DFT results

Calculations on a substitutional Pt impurity at the Ta site (PtTa) in B-Ta2O5 (C2/c) with r²SCAN yield a Bader charge of the Pt atom (defect charge -3) of 1.11 e.

Calculations on an interstitial Pt atom (Pt(i)) in sinoite (Si2ON2) with r²SCAN yield a Bader charge of the Pt atom (defect charge +2) of 0.67 e, a Bader charge of the Pt atom (defect charge +1) of 0.34 e, a Bader charge of the Pt atom (defect charge 0) of -0.27 e, a Bader charge of the Pt atom (defect charge -2) of -1.41 e and a Bader charge of the Pt atom (defect charge -4) of -1.66 e.

With r2SCAN+rVV10, we obtain for Pt on Ge's site in α-GeTe (R3m) (remark: this charge state isn't settled) a Bader charge of the Pt atom (defect charge 0) of -0.33 e and a Bader charge of the Pt atom (defect charge -2) of -0.60 e.

With r²SCAN, we obtain for a substitutional Pt impurity at the Ga site (PtGa) in zinc-blende GaAs (remark: this charge state isn't settled) a Bader charge of the Pt atom (defect charge +1) of -0.34 e and a Bader charge of the Pt atom (defect charge -1) of -0.46 e.

With r²SCAN, we obtain for a substitutional Pt impurity at the Si site (PtSi) in quartz (SiO2) (P3221) (remark: this charge state isn't settled) a Bader charge of the Pt atom (defect charge +1) of 1.71 e.

Calculations on interstitial Pt in 4H-SiC (P63mc) with r²SCAN yield a Bader charge of the Pt atom (defect charge +2) of -0.78 e, a Bader charge of the Pt atom (defect charge +1) of -1.01 e and a Bader charge of the Pt atom (defect charge 0) of -1.03 e.

Calculations on an interstitial Pt atom (Pt(i)) in α-SnO (P4/nmm) with r2SCAN+rVV10 yield a Bader charge of the Pt atom (defect charge 0) of -1.07 e.

Calculations on the added Pt atom (originally bonded to 3 Pt) on Pt(111) with an adatom (1.67 nm² cell) with r2SCAN+rVV10 (remark: r2SCAN+rVV10's magnetism here may be an artefact) yield a Bader charge of the Pt atom of -0.01 e and a length of the Pt atom's shortest bond to the surface of 2.53 Å.